{"compound": "amorphous InGaZnO4 (cooled at 270 K/ps)", "system": "O atom (bonded to 1 In and 2 Ga; 3.78 Å from the defect) at an O vacancy (charge 0; the missing O was bonded to 1 In and 2 Zn; nearest metals Zn at 1.4 Å, In at 1.7 Å, Zn at 1.8 Å, In at 3.2 Å and Zn at 3.5 Å)", "method": "HSE06 on r2SCAN geometries", "remark": "such values missed their lab check; a learned potential made the glass; the structure isn't a minimum in HSE06; the sign means little, as η is near 1", "quadrupole coupling C_Q of ¹⁷O [MHz]": 3.35}
{"compound": "amorphous In-Ga-Zn oxide (In:Ga:Zn = 2:1:2)", "system": "O atom (bonded to 2 In, 1 Ga and 1 Zn; 2.71 Å from the defect) at an O vacancy holding one H (charge +1; as H on metal; the missing O was bonded to 2 Ga and 1 Zn; nearest metals Ga at 1.8 Å, Zn at 2.1 Å, Ga at 2.3 Å, Zn at 2.9 Å and In at 3.2 Å)", "method": "LAK on r2SCAN geometries", "remark": "such values missed their lab check; a learned potential made the glass", "quadrupole coupling C_Q of ¹⁷O [MHz]": -2.39}
{"compound": "single Bi atom on bicrystalline freestanding monolayer h-BN, 21.8° tilt boundary, 5-7 ring structure with B-B bonds", "method": "rev-vdW-DF2 on r2SCAN+rVV10 geometries", "remark": "the same calculation in r2SCAN+rVV10 missed its lab check", "binding energy (at its deepest site, against the free atom, positive if bound) [eV]": 0.32, "energy relative to the free atom (at the transition state for passing through) [eV]": 6.84, "energy relative to an adatom on the pristine sheet (at its deepest site) [eV]": -0.14, "energy relative to an adatom on the pristine sheet (at the transition state for passing through) [eV]": 7.02}
{"compound": "monoclinic gallia", "system": "defect pair of C at the O position and an O vacancy, charge +1, spin 1/2, on the O site with 3 Ga at a mean 1.91 Å and the O site with 4 Ga at a mean 2.01 Å, about Cs symmetry, nucleus: O with 3 Ga at 1.82 to 1.96 Å, 2.82 Å from the atom with the most spin, mean of 2 alike", "method": "DFT-HSE06", "remark": "this charge is never the stable one", "net p spin on the atom (in its PAW sphere) [electrons]": 0.017}
{"compound": "methylated amorphous SiO2 with 2.8 × 10¹⁴ Si-CH3/cm² and 1.4 × 10¹⁴ OH/cm² (SiOCH model)", "system": "reaction PH3 → PH2* + H* (with the H going to the surface's O, opening one of the surface's Si-O bonds), 1.45 nm² cell, gas at 10 Pa", "method": "transition-state theory on optB88-vdW//r2SCAN+rVV10", "remark": "r2SCAN+rVV10 missed its lab check on sticking probabilities; a lower path may exist; one patch of a glass that a learned potential made; the slab may have a lower form; with estimated vibrations", "log10 of the rate constant of the reaction from the adsorbed state in s⁻¹ (250 °C)": -16.2}
{"compound": "amorphous In-Zn-O with In:Zn = 1:1", "system": "O atom (bonded to 3 In; 2.71 Å from the defect) at an O vacancy holding one H (charge +1; as H on metal; the missing O was bonded to 1 In and 3 Zn; nearest metals Zn at 1.9 Å, Zn at 2.0 Å, Zn at 2.1 Å, Zn at 2.7 Å and In at 3.0 Å)", "method": "DFT-r2SCAN", "remark": "not checked against measurements; a learned potential made the glass; includes a lasting rearrangement of the glass; without the cell's charged background, about 0.2 eV higher per unit of positive charge; with the core hole its sign may differ", "initial-state O 1s binding-energy shift (relative to its element's mean in the defect-free film) [eV]": -0.07, "initial-state O 1s binding-energy shift (relative to the same atom without the defect) [eV]": -0.21}
{"compound": "AlSb", "space_group": "F-43m", "system": "Be on Al's site", "method": "HSE06 + a hydrogenic model with r2SCAN's band mass", "remark": "spin-orbit coupling matters here, and is left out; not checked against measurements", "transition level above valence band (0/-1) [eV]": 0.06, "transition level below conduction band (0/-1) [eV]": 1.70}
{"compound": "amorphous In-Ga-Zn oxide (In:Ga:Zn = 2:1:3)", "system": "O atom (bonded to 2 In and 2 Zn; to 3 In and 1 Zn without the defect; 3.75 Å from the defect) at interstitial H (charge +1; as a hydroxyl; nearest metals In at 2.3 Å, Zn at 2.5 Å, In at 2.6 Å, Zn at 3.0 Å and In at 3.1 Å)", "method": "DFT-r2SCAN", "remark": "such values missed their lab check; a learned potential made the glass", "quadrupole coupling C_Q of ¹⁷O [MHz]": 2.86, "field-gradient asymmetry η": 0.15}